Calculated properties

Formula, Symmetry, Method, Remark, Result, measured
hexagonal Ba10O25V6, #174, HSE, -, theoretical band gap Eg 3.68 eV, -
tetragonal LuMg4NO4, #139, r²SCAN, -, me* 0.20 m0, -
MgIn2S4, Imma, G0W0 with spin-orbit coupling, -, theoretical band gap Eg 2.36 eV, -
rhombohedral N2NbZn, #160, r²SCAN, -, ΔHf -0.65 eV/atom, -
tetragonal BaCaHf2O6, #105, GGA-PBEsol, -, high-frequency dielectric constant 4.63; lowest optical phonon frequency at Γ 61 cm^-1; highest phonon frequency at Γ with the non-analytical term correction 782 cm^-1; average frequency of the IR-active modes 137 cm^-1, -
monoclinic VP4 (vanadium tetraphosphide), #15, r²SCAN, -, magnetic moment 0.00 μB/atom, -
hexagonal TaP (tantalum monophosphide), #187, r²SCAN, -, density 11.15 g/cc; energy relative to competing phases 5 meV/atom; cohesion energy 6.69 eV/atom; Fermi-level density of states 0.14 per eV per atom, "TaP (NbAs type, I41md): density 10.9 g/cm³"
tetragonal AcAs2Ni2, #139, r²SCAN, -, ΔHf -0.84 eV/atom, -
Ag2Te3Se, P-3m1, r²SCAN+rVV10, -, ΔHf -0.02 eV/atom, -
monoclinic Ba4F3LiN2, #12, r²SCAN, -, volume 21.8 Å3/atom, -
tetragonal SScSi, #129, GGA-PBEsol, -, density 3.48 g/cc; Fermi-level density of states 0.35 per eV per atom, -
higher manganese silicide Mn4Si7, -, r²SCAN, the magnetic order is undecided, magnetic moment 0.00 μB/atom, -